Computed values

[PBE0-D3(BJ)//ωB97X-D3(BJ)] gaseous Ru(CO)2(PH3), name: dicarbonyl(phosphine)ruthenium: E(triplet) − E(singlet) = 0.31 eV
[PBE0-D3(BJ)//ωB97X-D3(BJ)] gaseous HfI(NMe2)2⁻, singlet, anion of: bis(dimethylamido)iodohafnium: E(triplet) − E(singlet) = 0.34 eV